{"formula": "NaYSe2", "sg": "R-3m", "xc": "DFT-HSE06", "computed E_g (direct) [eV]": 3.76}
{"formula": "CuMnF4", "sg": "C2/m", "xc": "r2SCAN+U", "computed E_g (direct) [eV]": 0.95}
{"formula": "Rb4Fe4O7F2", "sg": "P321", "xc": "DFT-r2SCAN", "computed E_g (direct) [eV]": 2.66}
{"formula": "CaBeO2", "sg": "P3121", "xc": "DFT-HSE06", "computed E_g (direct) [eV]": 7.08}
{"formula": "NaHClF", "sg": "Ima2", "xc": "DFT-HSE06", "computed E_g (direct) [eV]": 6.54}
{"formula": "CsCu2NbSe4", "sg": "Ama2", "xc": "DFT-HSE06", "computed E_g (direct) [eV]": 2.45}
{"formula": "LaOS", "sg": "Cmce", "xc": "DFT-HSE06", "computed E_g (direct) [eV]": 3.05}
{"formula": "α-tin monoxide", "xc": "DFT-HSE06", "computed E_g (direct) [eV]": 2.72, "experiment": "smallest direct gap 2.27 eV"}
{"formula": "Re2BeSi3", "sg": "I41md", "xc": "DFT-r2SCAN", "computed E_g (direct) [eV]": 0.36}
{"formula": "NaAl(PO4)F", "sg": "C2/c", "xc": "DFT-HSE06", "computed E_g (direct) [eV]": 7.78}
{"formula": "Ag2PdCl4", "sg": "Cmce", "xc": "DFT-PBE", "computed E_g (direct) [eV]": 1.22}
{"formula": "RbTl4F5", "sg": "I4/m", "xc": "PBE0", "computed E_g (direct) [eV]": 4.58, "ρ [g/cm^3]": 7.29, "energy above the convex hull of competing phases [meV/atom]": 48}
{"formula": "MnSiO4", "sg": "C2/m", "xc": "r2SCAN+U", "computed E_g (direct) [eV]": 2.31}
{"formula": "RbSrAlF6", "sg": "P3m1", "xc": "DFT-HSE06", "computed E_g (direct) [eV]": 8.90, "ρ [g/cm^3]": 3.84, "energy above the convex hull of competing phases [meV/atom]": 58}
{"formula": "Pb4Hg3Br10", "sg": "I422", "xc": "DFT-HSE06", "computed E_g (direct) [eV]": 2.15}
{"formula": "PbPdCl6", "sg": "R-3m", "xc": "DFT-HSE06", "computed E_g (direct) [eV]": 1.60}